Computed values

zinc blende AlP was studied in G₀W₀@r2SCAN, where its calculated min. direct gap (G0W0, incl. SOC) equals 4.50 eV and its calculated Eg,dir − Eg (G0W0+SOC) equals 1.86 eV. Ag2Mg3Te4 [P-43m] was studied in G₀W₀@r2SCAN (with r2SCAN's spin-orbit coupling added), where its calculated min. direct gap (G0W0, incl. SOC) equals 1.92 eV and its calculated Eg,dir − Eg (G0W0+SOC) equals 0.00 eV.